optB88-vdW//rev-vdW-DF2 run on the reaction N2H4* → 2 NH2* on Rh(111) precovered with 4.0 Cl per nm², 1.01 nm² cell (remark: not checked against measurements) finished: reaction energy for separately adsorbed reactants and products = -1.02 eV
r²SCAN+rVV10 run on low-density a-SiO2, one CO2 molecule, single-cell bottleneck, center-to-nearest-atom distance 3.01 Å in the pristine glass, closest approach 3.00 Å between C and O (remark: not checked against measurements; the glass is a bond-switching model; what the saddle joins is unconfirmed; a lower path may be missing; the top is approximate, as no saddle converged) finished: permeation barrier (highest point on the lowest-barrier path through the glass, relative to the free gas) = -0.30 eV, E_TS − E_min for diffusion (TS: highest point of the easiest path through the glass, min: lowest-energy site) = 0.18 eV, zero-point energy correction to the permeation barrier = 0.01 eV
DD-RSH-CAM run on HZO (space group Cmmm), H(O) defect, occupying the 4g lattice site, which has 1 hafnium and 2 zirconium nearest neighbours at 2.10 Å on average finished: d_NN(H–Hf) at q = +1 = 2.23 Å, hydrogen displacement from the lattice site in the +1 charge state = 0.01 Å, d_NN(H–Zr) at q = 0 = 2.11 Å, hydrogen displacement from the lattice site in the 0 charge state = 0.05 Å
PBEsol run on β-Si3N4(0001) surface terminated with 6.0 NH2 and 6.0 NH per nm², band of the symmetric N-H stretch of hydrogen-bonded NH2 bonded to Hf and Si (one mode per cell) at the reacting site after the step N-H* + Hf(OMe)4 → N-Hf(OMe)3* + MeOH, 1.5 nm² surface cell (remark: such values missed their lab check in r2SCAN+rVV10; the product may have lower forms) finished: vibrational frequency in the harmonic approximation = 3277 cm^-1